Relaxed structures from a DFT study of the reaction Si3H8(g) → SiH(SiH3)2* + H* (dissociative adsorption) at facing atoms of two dimer rows (bare Si and bare Si) on clean Si(001)-2×1

They can include metastable forms, forms that only their symmetry keeps from distorting, and reference structures, such as a clean host or a free molecule. Many lattices were held, and may come from another functional. Learned potentials proposed many of the starting structures, and made any amorphous part.

A slab (40 H and 115 Si atoms), relaxed in r2SCAN+rVV10 with the first 64 atoms held:
155
Lattice="15.3748 0 0 0 15.3748 0 0 0 27.5" pbc="T T F"
H 1.922 0.789 6
H 5.766 0.789 6
H 9.609 0.789 6
H 13.453 0.789 6
H 1.922 3.055 6
H 5.766 3.055 6
H 9.609 3.055 6
H 13.453 3.055 6
H 1.922 4.633 6
H 5.766 4.633 6
H 9.609 4.633 6
H 13.453 4.633 6
H 1.922 6.899 6
H 5.766 6.899 6
H 9.609 6.899 6
H 13.453 6.899 6
H 1.922 8.476 6
H 5.766 8.476 6
H 9.609 8.476 6
H 13.453 8.476 6
H 1.922 10.742 6
H 5.766 10.742 6
H 9.609 10.742 6
H 13.453 10.742 6
H 1.922 12.32 6
H 5.766 12.32 6
H 9.609 12.32 6
H 13.453 12.32 6
H 1.922 14.586 6
H 5.766 14.586 6
H 9.609 14.586 6
H 13.453 14.586 6
Si 1.922 1.922 6.968
Si 5.766 1.922 6.968
Si 9.609 1.922 6.968
Si 13.453 1.922 6.968
Si 1.922 5.766 6.968
Si 5.766 5.766 6.968
Si 9.609 5.766 6.968
Si 13.453 5.766 6.968
Si 1.922 9.609 6.968
Si 5.766 9.609 6.968
Si 9.609 9.609 6.968
Si 13.453 9.609 6.968
Si 1.922 13.453 6.968
Si 5.766 13.453 6.968
Si 9.609 13.453 6.968
Si 13.453 13.453 6.968
Si 0 1.922 8.327
Si 3.844 1.922 8.327
Si 7.687 1.922 8.327
Si 11.531 1.922 8.327
Si 0 5.766 8.327
Si 3.844 5.766 8.327
Si 7.687 5.766 8.327
Si 11.531 5.766 8.327
Si 0 9.609 8.327
Si 3.844 9.609 8.327
Si 7.687 9.609 8.327
Si 11.531 9.609 8.327
Si 0 13.453 8.327
Si 3.844 13.453 8.327
Si 7.687 13.453 8.327
Si 11.531 13.453 8.327
Si 3.859 0 9.684
Si 7.622 0 9.68
Si 11.548 0 9.685
Si 15.314 0 9.683
Si 3.906 3.844 9.682
Si 7.672 3.844 9.685
Si 11.599 3.843 9.68
Si 15.362 3.842 9.684
Si 3.858 7.687 9.683
Si 7.622 7.687 9.678
Si 11.549 7.688 9.683
Si 15.31 7.686 9.677
Si 3.905 11.53 9.682
Si 7.67 11.531 9.685
Si 11.596 11.531 9.681
Si 15.357 11.534 9.68
Si 1.893 0 10.943
Si 9.577 0.001 10.935
Si 1.953 3.846 10.943
Si 9.644 3.843 10.936
Si 1.887 7.686 10.933
Si 9.578 7.688 10.932
Si 1.946 11.535 10.935
Si 9.641 11.53 10.938
Si 5.736 -0.001 11.138
Si 13.426 0 11.14
Si 5.794 3.845 11.14
Si 13.486 3.843 11.137
Si 5.738 7.686 11.135
Si 13.426 7.687 11.137
Si 5.792 11.529 11.14
Si 13.483 11.532 11.137
Si 1.914 9.614 12.245
Si 1.926 1.923 12.267
Si 9.611 1.922 12.263
Si 1.927 5.767 12.263
Si 9.617 5.769 12.257
Si 9.611 9.606 12.262
Si 1.926 13.452 12.267
Si 9.611 13.454 12.262
Si 5.765 1.922 12.545
Si 13.458 1.922 12.548
Si 5.764 5.768 12.546
Si 13.47 5.764 12.542
Si 5.76 9.604 12.544
Si 13.466 9.61 12.542
Si 5.765 13.451 12.545
Si 13.459 13.453 12.547
Si 0.112 1.819 13.8
Si 7.793 1.813 13.796
Si 3.742 2.031 13.803
Si 11.427 2.028 13.797
Si 3.727 5.676 13.78
Si 11.44 5.654 13.788
Si 0.117 5.889 13.802
Si 7.799 5.872 13.785
Si 0.115 9.486 13.797
Si 7.792 9.5 13.796
Si 3.709 9.697 13.753
Si 11.436 9.717 13.789
Si 3.743 13.34 13.804
Si 11.428 13.348 13.796
Si 0.112 13.552 13.801
Si 7.793 13.56 13.795
Si 10.54 0 14.531
Si 8.677 3.843 14.524
Si 0.992 3.856 14.519
Si 10.57 7.684 14.519
Si 0.992 11.516 14.52
Si 8.676 11.531 14.525
Si 2.863 15.372 14.534
Si 2.925 7.689 14.689
Si 0.64 -0.001 15.246
Si 10.9 3.846 15.25
Si 3.214 3.86 15.238
Si 8.344 7.682 15.239
Si 3.22 11.503 15.232
Si 10.9 11.529 15.246
Si 8.313 -0.001 15.256
Si 0.599 7.689 15.306
H 5.568 8.883 16.054
H 3.519 7.627 16.335
H 6.2 5.271 16.48
Si 4.827 8.095 17.066
Si 5.853 6.079 17.674
H 4.891 5.339 18.527
H 7.07 6.401 18.457
H 2.507 9.64 18.548
Si 3.949 9.421 18.796
H 4.68 10.708 18.838
H 4.13 8.695 20.078

A slab (40 H and 115 Si atoms), relaxed in r2SCAN+rVV10 with the first 64 atoms held:
155
Lattice="15.3748 0 0 0 15.3748 0 0 0 27.5" pbc="T T F"
H 1.922 0.789 6
H 5.766 0.789 6
H 9.609 0.789 6
H 13.453 0.789 6
H 1.922 3.055 6
H 5.766 3.055 6
H 9.609 3.055 6
H 13.453 3.055 6
H 1.922 4.633 6
H 5.766 4.633 6
H 9.609 4.633 6
H 13.453 4.633 6
H 1.922 6.899 6
H 5.766 6.899 6
H 9.609 6.899 6
H 13.453 6.899 6
H 1.922 8.476 6
H 5.766 8.476 6
H 9.609 8.476 6
H 13.453 8.476 6
H 1.922 10.742 6
H 5.766 10.742 6
H 9.609 10.742 6
H 13.453 10.742 6
H 1.922 12.32 6
H 5.766 12.32 6
H 9.609 12.32 6
H 13.453 12.32 6
H 1.922 14.586 6
H 5.766 14.586 6
H 9.609 14.586 6
H 13.453 14.586 6
Si 1.922 1.922 6.968
Si 5.766 1.922 6.968
Si 9.609 1.922 6.968
Si 13.453 1.922 6.968
Si 1.922 5.766 6.968
Si 5.766 5.766 6.968
Si 9.609 5.766 6.968
Si 13.453 5.766 6.968
Si 1.922 9.609 6.968
Si 5.766 9.609 6.968
Si 9.609 9.609 6.968
Si 13.453 9.609 6.968
Si 1.922 13.453 6.968
Si 5.766 13.453 6.968
Si 9.609 13.453 6.968
Si 13.453 13.453 6.968
Si 0 1.922 8.327
Si 3.844 1.922 8.327
Si 7.687 1.922 8.327
Si 11.531 1.922 8.327
Si 0 5.766 8.327
Si 3.844 5.766 8.327
Si 7.687 5.766 8.327
Si 11.531 5.766 8.327
Si 0 9.609 8.327
Si 3.844 9.609 8.327
Si 7.687 9.609 8.327
Si 11.531 9.609 8.327
Si 0 13.453 8.327
Si 3.844 13.453 8.327
Si 7.687 13.453 8.327
Si 11.531 13.453 8.327
Si 3.859 0 9.679
Si 7.617 0 9.679
Si 11.548 0 9.691
Si 15.318 0 9.677
Si 3.891 3.841 9.677
Si 7.663 3.848 9.691
Si 11.601 3.845 9.684
Si 15.37 3.842 9.682
Si 3.846 7.687 9.683
Si 7.614 7.688 9.678
Si 11.565 7.688 9.68
Si 15.323 7.688 9.678
Si 3.891 11.533 9.678
Si 7.663 11.527 9.692
Si 11.6 11.529 9.685
Si 15.37 11.533 9.682
Si 1.896 0 10.934
Si 9.568 0.002 10.939
Si 9.644 3.841 10.942
Si 9.586 7.688 10.91
Si 9.643 11.532 10.945
Si 1.949 3.856 10.956
Si 1.887 7.687 10.954
Si 1.949 11.519 10.957
Si 5.734 0 11.136
Si 13.434 0 11.137
Si 5.774 3.839 11.13
Si 13.494 3.84 11.133
Si 5.727 7.687 11.131
Si 13.44 7.687 11.136
Si 5.774 11.534 11.131
Si 13.493 11.534 11.133
Si 1.923 1.918 12.256
Si 9.607 1.924 12.277
Si 1.933 5.768 12.282
Si 9.619 5.786 12.25
Si 1.933 9.606 12.282
Si 9.615 9.587 12.257
Si 1.923 13.457 12.257
Si 9.607 13.454 12.274
Si 5.747 1.921 12.543
Si 13.482 1.92 12.544
Si 5.685 5.759 12.527
Si 13.508 5.761 12.533
Si 5.686 9.614 12.53
Si 13.507 9.613 12.536
Si 5.746 13.454 12.541
Si 13.482 13.454 12.543
Si 7.741 5.782 13.706
Si 7.737 9.585 13.719
Si 0.129 1.82 13.803
Si 7.772 1.805 13.804
Si 3.728 2.032 13.801
Si 11.447 2.017 13.783
Si 11.473 5.646 13.766
Si 3.689 5.739 13.821
Si 0.129 5.897 13.826
Si 0.13 9.476 13.827
Si 3.688 9.636 13.82
Si 11.473 9.73 13.77
Si 3.729 13.347 13.8
Si 11.446 13.363 13.782
Si 0.128 13.554 13.804
Si 7.772 13.567 13.8
Si 2.855 0.002 14.533
Si 10.547 0.003 14.533
Si 8.679 3.815 14.545
Si 1.004 3.862 14.522
Si 1.003 11.512 14.523
Si 8.681 11.558 14.534
Si 10.733 7.687 14.556
Si 8.377 7.679 14.946
Si 3.071 7.687 15.009
Si 10.923 3.841 15.226
Si 3.225 3.865 15.222
Si 3.223 11.512 15.217
Si 10.917 11.538 15.223
Si 0.634 0 15.258
Si 0.641 7.686 15.315
Si 8.317 15.372 15.256
H 3.721 7.687 16.356
H 6.173 7.725 17.128
H 7.844 4.497 17.186
Si 7.661 7.642 17.167
H 8.052 10.744 17.525
Si 8.314 5.596 18.082
H 10.04 9.487 18.08
H 9.795 5.53 18.156
Si 8.561 9.526 18.211
H 7.732 5.392 19.431
H 8.189 9.588 19.646

A slab (40 H and 115 Si atoms), relaxed in r2SCAN+rVV10 with the first 64 atoms held:
155
Lattice="15.3748 0 0 0 15.3748 0 0 0 27.5" pbc="T T F"
H 1.922 0.789 6
H 5.766 0.789 6
H 9.609 0.789 6
H 13.453 0.789 6
H 1.922 3.055 6
H 5.766 3.055 6
H 9.609 3.055 6
H 13.453 3.055 6
H 1.922 4.633 6
H 5.766 4.633 6
H 9.609 4.633 6
H 13.453 4.633 6
H 1.922 6.899 6
H 5.766 6.899 6
H 9.609 6.899 6
H 13.453 6.899 6
H 1.922 8.476 6
H 5.766 8.476 6
H 9.609 8.476 6
H 13.453 8.476 6
H 1.922 10.742 6
H 5.766 10.742 6
H 9.609 10.742 6
H 13.453 10.742 6
H 1.922 12.32 6
H 5.766 12.32 6
H 9.609 12.32 6
H 13.453 12.32 6
H 1.922 14.586 6
H 5.766 14.586 6
H 9.609 14.586 6
H 13.453 14.586 6
Si 1.922 1.922 6.968
Si 5.766 1.922 6.968
Si 9.609 1.922 6.968
Si 13.453 1.922 6.968
Si 1.922 5.766 6.968
Si 5.766 5.766 6.968
Si 9.609 5.766 6.968
Si 13.453 5.766 6.968
Si 1.922 9.609 6.968
Si 5.766 9.609 6.968
Si 9.609 9.609 6.968
Si 13.453 9.609 6.968
Si 1.922 13.453 6.968
Si 5.766 13.453 6.968
Si 9.609 13.453 6.968
Si 13.453 13.453 6.968
Si 0 1.922 8.327
Si 3.844 1.922 8.327
Si 7.687 1.922 8.327
Si 11.531 1.922 8.327
Si 0 5.766 8.327
Si 3.844 5.766 8.327
Si 7.687 5.766 8.327
Si 11.531 5.766 8.327
Si 0 9.609 8.327
Si 3.844 9.609 8.327
Si 7.687 9.609 8.327
Si 11.531 9.609 8.327
Si 0 13.453 8.327
Si 3.844 13.453 8.327
Si 7.687 13.453 8.327
Si 11.531 13.453 8.327
Si 3.859 0 9.684
Si 7.621 0 9.681
Si 11.545 0 9.685
Si 15.312 0 9.681
Si 3.904 3.844 9.681
Si 7.672 3.843 9.685
Si 11.599 3.844 9.68
Si 15.359 3.843 9.684
Si 3.857 7.687 9.683
Si 7.622 7.687 9.677
Si 11.552 7.687 9.68
Si 15.311 7.687 9.679
Si 3.904 11.531 9.682
Si 7.671 11.532 9.685
Si 11.598 11.531 9.681
Si 15.36 11.532 9.684
Si 1.892 0 10.939
Si 9.575 -0.001 10.939
Si 1.95 3.845 10.942
Si 9.644 3.842 10.936
Si 1.888 7.688 10.936
Si 9.582 7.686 10.924
Si 1.95 11.53 10.943
Si 9.643 11.532 10.936
Si 5.735 0 11.141
Si 13.423 -0.001 11.137
Si 5.793 3.841 11.136
Si 13.484 3.847 11.141
Si 5.737 7.687 11.134
Si 13.426 7.687 11.138
Si 5.792 11.534 11.137
Si 13.484 11.527 11.141
Si 1.923 1.921 12.265
Si 9.609 1.922 12.265
Si 1.921 5.767 12.261
Si 9.616 5.77 12.253
Si 1.921 9.608 12.261
Si 9.616 9.603 12.251
Si 1.923 13.454 12.266
Si 9.609 13.451 12.267
Si 5.763 1.921 12.549
Si 13.456 1.922 12.544
Si 5.762 5.764 12.538
Si 13.465 5.77 12.549
Si 5.762 9.611 12.538
Si 13.465 9.604 12.549
Si 5.762 13.454 12.548
Si 13.456 13.452 12.543
Si 0.106 1.816 13.797
Si 7.792 1.817 13.8
Si 3.737 2.028 13.804
Si 11.429 2.03 13.796
Si 3.727 5.674 13.772
Si 11.429 5.664 13.794
Si 0.116 5.892 13.808
Si 7.795 5.87 13.774
Si 0.116 9.479 13.808
Si 7.796 9.507 13.772
Si 3.727 9.7 13.772
Si 11.429 9.711 13.792
Si 3.737 13.347 13.805
Si 11.43 13.345 13.797
Si 0.106 13.557 13.797
Si 7.791 13.56 13.802
Si 2.845 0 14.537
Si 10.552 0 14.532
Si 8.676 3.847 14.524
Si 0.981 3.853 14.515
Si 10.541 7.688 14.537
Si 0.98 11.519 14.515
Si 8.678 11.53 14.524
Si 2.94 7.687 14.684
Si 3.202 3.862 15.228
Si 8.295 7.689 15.23
Si 3.201 11.513 15.228
Si 10.902 11.526 15.249
Si 0.619 0 15.257
Si 8.327 0.001 15.252
Si 10.9 3.848 15.25
Si 0.622 7.686 15.315
H 6.155 5.212 16.195
H 3.809 7.682 16.234
H 6.154 10.163 16.195
Si 4.653 7.686 17.546
Si 5.881 5.686 17.574
Si 5.878 9.689 17.573
H 5.115 4.657 18.316
H 7.164 5.959 18.27
H 7.159 9.417 18.273
H 5.107 10.716 18.313
H 3.585 7.686 18.58

A slab (40 H and 115 Si atoms), relaxed in r2SCAN+rVV10 with the first 64 atoms held:
155
Lattice="15.3748 0 0 0 15.3748 0 0 0 27.5" pbc="T T F"
H 1.922 0.789 6
H 5.766 0.789 6
H 9.609 0.789 6
H 13.453 0.789 6
H 1.922 3.055 6
H 5.766 3.055 6
H 9.609 3.055 6
H 13.453 3.055 6
H 1.922 4.633 6
H 5.766 4.633 6
H 9.609 4.633 6
H 13.453 4.633 6
H 1.922 6.899 6
H 5.766 6.899 6
H 9.609 6.899 6
H 13.453 6.899 6
H 1.922 8.476 6
H 5.766 8.476 6
H 9.609 8.476 6
H 13.453 8.476 6
H 1.922 10.742 6
H 5.766 10.742 6
H 9.609 10.742 6
H 13.453 10.742 6
H 1.922 12.32 6
H 5.766 12.32 6
H 9.609 12.32 6
H 13.453 12.32 6
H 1.922 14.586 6
H 5.766 14.586 6
H 9.609 14.586 6
H 13.453 14.586 6
Si 1.922 1.922 6.968
Si 5.766 1.922 6.968
Si 9.609 1.922 6.968
Si 13.453 1.922 6.968
Si 1.922 5.766 6.968
Si 5.766 5.766 6.968
Si 9.609 5.766 6.968
Si 13.453 5.766 6.968
Si 1.922 9.609 6.968
Si 5.766 9.609 6.968
Si 9.609 9.609 6.968
Si 13.453 9.609 6.968
Si 1.922 13.453 6.968
Si 5.766 13.453 6.968
Si 9.609 13.453 6.968
Si 13.453 13.453 6.968
Si 0 1.922 8.327
Si 3.844 1.922 8.327
Si 7.687 1.922 8.327
Si 11.531 1.922 8.327
Si 0 5.766 8.327
Si 3.844 5.766 8.327
Si 7.687 5.766 8.327
Si 11.531 5.766 8.327
Si 0 9.609 8.327
Si 3.844 9.609 8.327
Si 7.687 9.609 8.327
Si 11.531 9.609 8.327
Si 0 13.453 8.327
Si 3.844 13.453 8.327
Si 7.687 13.453 8.327
Si 11.531 13.453 8.327
Si 3.86 0 9.684
Si 7.622 0 9.681
Si 11.548 0 9.685
Si 15.314 0 9.682
Si 3.906 3.844 9.683
Si 7.672 3.844 9.685
Si 11.598 3.844 9.68
Si 15.362 3.842 9.683
Si 3.858 7.687 9.683
Si 7.622 7.687 9.678
Si 11.548 7.688 9.683
Si 15.309 7.687 9.677
Si 3.905 11.531 9.682
Si 7.669 11.531 9.686
Si 11.595 11.531 9.681
Si 15.357 11.534 9.68
Si 1.894 0.001 10.941
Si 9.577 0 10.937
Si 1.952 3.846 10.943
Si 9.644 3.843 10.937
Si 1.887 7.687 10.933
Si 9.577 7.687 10.932
Si 1.947 11.535 10.935
Si 9.641 11.53 10.938
Si 5.737 -0.001 11.14
Si 13.426 0 11.138
Si 5.794 3.843 11.14
Si 13.486 3.843 11.136
Si 5.738 7.687 11.136
Si 13.425 7.686 11.137
Si 5.792 11.53 11.142
Si 13.483 11.531 11.135
Si 1.915 9.614 12.246
Si 1.926 1.922 12.266
Si 9.611 1.922 12.263
Si 1.926 5.768 12.261
Si 9.616 5.768 12.26
Si 9.61 9.605 12.261
Si 1.926 13.453 12.266
Si 9.611 13.453 12.264
Si 5.765 1.921 12.548
Si 13.459 1.922 12.544
Si 5.764 5.768 12.544
Si 13.469 5.763 12.542
Si 5.76 9.605 12.547
Si 13.465 9.61 12.54
Si 5.765 13.453 12.548
Si 13.459 13.452 12.543
Si 0.111 1.819 13.799
Si 7.795 1.815 13.799
Si 3.74 2.028 13.804
Si 11.43 2.028 13.794
Si 3.727 5.678 13.778
Si 11.441 5.653 13.789
Si 0.116 5.887 13.802
Si 7.798 5.872 13.789
Si 0.113 9.486 13.797
Si 7.793 9.503 13.796
Si 3.708 9.697 13.757
Si 11.436 9.716 13.787
Si 3.741 13.344 13.804
Si 11.431 13.347 13.794
Si 0.111 13.552 13.799
Si 7.795 13.56 13.799
Si 2.85 -0.001 14.535
Si 10.549 -0.001 14.53
Si 8.679 3.845 14.527
Si 0.993 3.854 14.519
Si 10.57 7.683 14.519
Si 0.991 11.516 14.52
Si 8.681 11.531 14.526
Si 2.922 7.689 14.691
Si 3.215 3.861 15.235
Si 8.344 7.684 15.24
Si 3.219 11.507 15.233
Si 10.906 11.528 15.247
Si 8.324 0 15.256
Si 10.905 3.844 15.251
Si 0.595 7.688 15.305
Si 0.626 15.373 15.251
H 5.568 8.856 16.036
H 3.515 7.605 16.334
H 6.228 5.283 16.554
Si 4.814 8.1 17.063
Si 5.838 6.102 17.728
H 7.029 6.453 18.538
H 2.508 9.724 18.491
H 4.864 5.361 18.566
Si 3.942 9.472 18.758
H 4.709 10.738 18.79
H 4.09 8.76 20.052

A slab (40 H and 115 Si atoms), relaxed in r2SCAN+rVV10 with the first 64 atoms held:
155
Lattice="15.3748 0 0 0 15.3748 0 0 0 27.5" pbc="T T F"
H 1.922 0.789 6
H 5.766 0.789 6
H 9.609 0.789 6
H 13.453 0.789 6
H 1.922 3.055 6
H 5.766 3.055 6
H 9.609 3.055 6
H 13.453 3.055 6
H 1.922 4.633 6
H 5.766 4.633 6
H 9.609 4.633 6
H 13.453 4.633 6
H 1.922 6.899 6
H 5.766 6.899 6
H 9.609 6.899 6
H 13.453 6.899 6
H 1.922 8.476 6
H 5.766 8.476 6
H 9.609 8.476 6
H 13.453 8.476 6
H 1.922 10.742 6
H 5.766 10.742 6
H 9.609 10.742 6
H 13.453 10.742 6
H 1.922 12.32 6
H 5.766 12.32 6
H 9.609 12.32 6
H 13.453 12.32 6
H 1.922 14.586 6
H 5.766 14.586 6
H 9.609 14.586 6
H 13.453 14.586 6
Si 1.922 1.922 6.968
Si 5.766 1.922 6.968
Si 9.609 1.922 6.968
Si 13.453 1.922 6.968
Si 1.922 5.766 6.968
Si 5.766 5.766 6.968
Si 9.609 5.766 6.968
Si 13.453 5.766 6.968
Si 1.922 9.609 6.968
Si 5.766 9.609 6.968
Si 9.609 9.609 6.968
Si 13.453 9.609 6.968
Si 1.922 13.453 6.968
Si 5.766 13.453 6.968
Si 9.609 13.453 6.968
Si 13.453 13.453 6.968
Si 0 1.922 8.327
Si 3.844 1.922 8.327
Si 7.687 1.922 8.327
Si 11.531 1.922 8.327
Si 0 5.766 8.327
Si 3.844 5.766 8.327
Si 7.687 5.766 8.327
Si 11.531 5.766 8.327
Si 0 9.609 8.327
Si 3.844 9.609 8.327
Si 7.687 9.609 8.327
Si 11.531 9.609 8.327
Si 0 13.453 8.327
Si 3.844 13.453 8.327
Si 7.687 13.453 8.327
Si 11.531 13.453 8.327
Si 3.859 0 9.685
Si 7.622 0 9.681
Si 11.547 0 9.685
Si 15.313 0.001 9.682
Si 3.905 3.843 9.68
Si 7.673 3.843 9.683
Si 11.598 3.844 9.68
Si 15.355 3.841 9.682
Si 3.857 7.688 9.683
Si 7.623 7.688 9.677
Si 11.549 7.689 9.683
Si 15.308 7.688 9.678
Si 3.906 11.531 9.682
Si 7.673 11.531 9.685
Si 11.599 11.53 9.682
Si 15.361 11.531 9.686
Si 1.892 0 10.943
Si 9.576 0.001 10.938
Si 1.947 3.838 10.935
Si 9.643 3.844 10.936
Si 1.887 7.689 10.933
Si 9.579 7.69 10.931
Si 1.953 11.528 10.944
Si 9.644 11.532 10.938
Si 5.736 0.001 11.14
Si 5.795 3.841 11.133
Si 13.482 3.845 11.141
Si 5.738 7.689 11.133
Si 13.425 7.688 11.139
Si 5.795 11.533 11.137
Si 13.485 11.527 11.143
Si 13.425 15.373 11.139
Si 1.913 5.76 12.244
Si 1.925 1.923 12.27
Si 9.61 1.924 12.264
Si 9.613 5.77 12.255
Si 1.924 9.606 12.266
Si 9.611 9.607 12.261
Si 1.926 13.452 12.266
Si 9.611 13.454 12.264
Si 5.764 1.924 12.547
Si 13.454 1.92 12.546
Si 5.766 5.764 12.533
Si 13.46 5.769 12.547
Si 5.765 9.611 12.54
Si 5.766 13.454 12.546
Si 13.459 13.451 12.547
Si 13.466 9.604 12.554
Si 3.72 5.671 13.742
Si 0.105 1.814 13.8
Si 7.792 1.818 13.798
Si 3.742 2.035 13.808
Si 11.426 2.03 13.798
Si 11.427 5.664 13.794
Si 0.114 5.888 13.799
Si 7.794 5.872 13.78
Si 0.119 9.482 13.814
Si 7.791 9.507 13.791
Si 3.733 9.707 13.777
Si 11.429 9.712 13.797
Si 3.742 13.348 13.802
Si 11.429 13.348 13.797
Si 0.113 13.55 13.8
Si 7.794 13.56 13.797
Si 2.856 0.003 14.536
Si 10.546 0.001 14.532
Si 8.675 3.848 14.526
Si 0.979 3.852 14.513
Si 10.538 7.688 14.537
Si 0.998 11.516 14.526
Si 8.681 11.532 14.528
Si 2.945 7.682 14.662
Si 3.204 3.877 15.224
Si 8.301 7.685 15.245
Si 3.222 11.519 15.24
Si 8.32 0.001 15.25
Si 10.9 3.849 15.252
Si 0.634 7.678 15.304
Si 10.904 11.531 15.251
Si 0.631 15.371 15.251
H 3.873 7.562 16.147
H 6.163 5.131 16.226
Si 5.797 5.518 17.611
Si 4.338 7.36 17.621
H 5.038 8.647 17.866
H 5.127 4.384 18.291
H 1.634 5.949 18.421
H 7.019 5.901 18.362
H 1.579 8.354 18.845
Si 2.398 7.123 18.9
H 2.849 6.885 20.296

A slab (42 H and 115 Si atoms), relaxed in r2SCAN+rVV10 with the first 64 atoms held:
157
Lattice="15.3748 0 0 0 15.3748 0 0 0 27.5" pbc="T T F"
H 1.922 0.789 6
H 5.766 0.789 6
H 9.609 0.789 6
H 13.453 0.789 6
H 1.922 3.055 6
H 5.766 3.055 6
H 9.609 3.055 6
H 13.453 3.055 6
H 1.922 4.633 6
H 5.766 4.633 6
H 9.609 4.633 6
H 13.453 4.633 6
H 1.922 6.899 6
H 5.766 6.899 6
H 9.609 6.899 6
H 13.453 6.899 6
H 1.922 8.476 6
H 5.766 8.476 6
H 9.609 8.476 6
H 13.453 8.476 6
H 1.922 10.742 6
H 5.766 10.742 6
H 9.609 10.742 6
H 13.453 10.742 6
H 1.922 12.32 6
H 5.766 12.32 6
H 9.609 12.32 6
H 13.453 12.32 6
H 1.922 14.586 6
H 5.766 14.586 6
H 9.609 14.586 6
H 13.453 14.586 6
Si 1.922 1.922 6.968
Si 5.766 1.922 6.968
Si 9.609 1.922 6.968
Si 13.453 1.922 6.968
Si 1.922 5.766 6.968
Si 5.766 5.766 6.968
Si 9.609 5.766 6.968
Si 13.453 5.766 6.968
Si 1.922 9.609 6.968
Si 5.766 9.609 6.968
Si 9.609 9.609 6.968
Si 13.453 9.609 6.968
Si 1.922 13.453 6.968
Si 5.766 13.453 6.968
Si 9.609 13.453 6.968
Si 13.453 13.453 6.968
Si 0 1.922 8.327
Si 3.844 1.922 8.327
Si 7.687 1.922 8.327
Si 11.531 1.922 8.327
Si 0 5.766 8.327
Si 3.844 5.766 8.327
Si 7.687 5.766 8.327
Si 11.531 5.766 8.327
Si 0 9.609 8.327
Si 3.844 9.609 8.327
Si 7.687 9.609 8.327
Si 11.531 9.609 8.327
Si 0 13.453 8.327
Si 3.844 13.453 8.327
Si 7.687 13.453 8.327
Si 11.531 13.453 8.327
Si 3.86 0 9.69
Si 7.625 0 9.683
Si 11.542 0 9.69
Si 15.31 0 9.68
Si 3.897 3.842 9.683
Si 7.669 3.841 9.684
Si 11.587 3.841 9.68
Si 15.357 3.842 9.684
Si 3.872 7.687 9.676
Si 7.632 7.687 9.676
Si 11.56 7.688 9.674
Si 15.318 7.688 9.676
Si 3.898 11.532 9.684
Si 7.669 11.533 9.686
Si 11.585 11.533 9.682
Si 15.357 11.532 9.685
Si 1.887 0 10.941
Si 9.634 3.842 10.944
Si 1.903 7.687 10.921
Si 9.594 7.689 10.92
Si 9.633 11.53 10.949
Si 9.573 0.001 10.951
Si 1.945 3.848 10.951
Si 1.945 11.526 10.952
Si 5.743 0 11.146
Si 13.425 0 11.141
Si 5.788 3.836 11.133
Si 13.476 3.838 11.131
Si 5.75 7.687 11.133
Si 13.436 7.687 11.131
Si 5.788 11.536 11.136
Si 13.475 11.536 11.132
Si 9.656 5.773 12.238
Si 9.649 9.6 12.247
Si 1.922 1.92 12.271
Si 9.611 1.925 12.28
Si 1.958 5.779 12.253
Si 1.957 9.595 12.254
Si 1.921 13.455 12.272
Si 9.61 13.452 12.279
Si 13.457 1.922 12.547
Si 5.75 5.758 12.53
Si 13.436 5.759 12.529
Si 5.749 9.614 12.534
Si 13.434 9.614 12.531
Si 13.456 13.453 12.548
Si 5.775 1.922 12.556
Si 5.774 13.453 12.556
Si 0.106 5.801 13.741
Si 7.809 5.797 13.716
Si 0.105 9.571 13.742
Si 7.802 9.573 13.734
Si 0.106 1.804 13.809
Si 7.799 1.814 13.826
Si 3.742 2.02 13.801
Si 11.434 2.03 13.805
Si 3.727 5.714 13.794
Si 11.413 5.705 13.787
Si 3.725 9.66 13.793
Si 11.411 9.664 13.791
Si 11.433 13.35 13.806
Si 3.742 13.355 13.802
Si 0.106 13.568 13.811
Si 7.799 13.565 13.824
Si 2.85 0 14.544
Si 10.561 0.003 14.545
Si 1.035 3.812 14.529
Si 1.033 11.56 14.529
Si 8.727 11.556 14.546
Si 8.729 3.822 14.556
Si 0.782 7.685 14.987
Si 3.182 7.687 14.97
Si 8.467 7.68 14.975
Si 10.872 7.683 14.96
Si 3.248 3.86 15.221
Si 10.958 3.865 15.242
Si 3.246 11.513 15.219
Si 10.948 11.511 15.234
Si 0.624 -0.001 15.271
Si 8.337 0.002 15.27
H 0.213 7.684 16.364
H 3.657 7.688 16.384
H 11.367 7.68 16.369
H 6.022 7.679 16.927
H 7.697 4.479 17.112
Si 7.503 7.619 17.099
H 7.829 10.716 17.505
Si 8.062 5.569 18.069
H 9.523 5.494 18.313
Si 8.217 9.504 18.278
H 9.693 9.481 18.413
H 7.327 5.341 19.338
H 7.594 9.578 19.623
